Calculated properties

[PBE] Ti2SiGe [Pmmm, no. 47]: near-Fermi-level density of states (DOS, window half-width ≈ 0.4 eV) = 0.617 states/eV per atom
[r2SCAN] GaAl3PSb2As [Pm, no. 6]: reciprocal of the direction-averaged inverse hole effective mass = 0.258 m_e, E_mix (ref. GaAl3PAs3 and GaAl3PSb3, both Pm) = 5.234 meV/atom
[PBEsol] BaTi2As2O [P4/mmm, no. 123], neutral antisite Ti on the As sublattice, 24-atom cell, from the pure elements (remark: doubtful: it includes the strain energy of another functional's geometry): energy of formation = 4.58 eV
[PBEsol] GdZnSi [P-6m2]: magnetic moment per atom = 2.41 μB per atom